formula & space group & case & theory & remark & (1+/0) thermodynamic transition level above the valence band edge [eV] & (1+/0) thermodynamic transition level below the conduction band edge [eV] \\
\hline
Ti3Sn7O20 & Cmmm & Cl on O's site, site 8o at 0.2 0 0.3 & HSE06 & further charges may be stable & 3.16 & 0.54 \\